iron palladium (FePd) (space group #141), +1% equibiaxial strain in (001), other strain components zero / HSE06 hybrid DFT / density of states within about 0.2 eV of the Fermi level: 0.621 states/eV per atom / spin polarisation near the Fermi level: -62.63 % / largest spin moment on one atom: 3.530 μB / energy relative to the unstrained cell: 2.626 meV/atom / mean in-plane stress, positive in tension: 3.123 GPa [observed: unstrained FePd (CuAu type, P4/mmm): ordered moment = 2.9 μB (for Fe, ordered state)]
Au$_{3}$Cu$_{2}$Sn (space group #155) / DFT (PBEsol) / density of states within about 0.2 eV of the Fermi level: 0.366 states/eV per atom / Drude plasma energy (mean over directions): 5.683 eV / Drude plasma energy (in the basal plane): 5.399 eV / Drude plasma energy (along c): 6.213 eV / resistivity times mean free path, ρλ (mean over directions): 12.78 10⁻¹⁶ Ω m² / resistivity times mean free path, ρλ (in the basal plane): 14.21 10⁻¹⁶ Ω m²